Crystal & Symmetry & Case & Method & Result & experiment \\
\hline
TaNb$_{2}$N$_{3}$ & C2/m & at 5 gigapascals & DFT (PBE) & average volume per atom 10.7 Å^3/atom & - \\
Ta3NbO10 & Amm2 & -0.8% biaxial strain in the (001) plane & DFT (PBEsol) & E$_{strain}$ 1.339 meV atom⁻¹; direction-averaged in-plane stress σ$_{ip}$ (positive for tension) -1.323 GPa & - \\
W2AuAl5 & P4/mmm & +1% biaxial strain in the (001) plane & DFT (PBE) & E$_{strain}$ 3.274 meV atom⁻¹; direction-averaged in-plane stress σ$_{ip}$ (positive for tension) 3.349 GPa & - \\
HfN & P63/mmc & +1.2% uniaxial strain along [0001] & DFT (PBEsol) & calculated band gap E$_{g}$ 0.00 eV & unstrained HfN (Fm-3m): band gap 0 eV (a metal, no gap) \\